Simulation summary

compound & case & method & remark & mean Al-Ru bond length between added atoms and the substrate [Å] & mean Cu-Ru bond length between added atoms and the substrate [Å] \\
\hline
Al-terminated θ-CuAl2(110) under a thin melt-quenched Ru layer & layer of 30 atoms per nm², mean of 2 samples, cut with its top layer 1.35 Å above the next (Al) layer, termination variant 1, 163 Å² surface cell & r²SCAN & a learned potential made the layer & 2.65 & 2.89 \\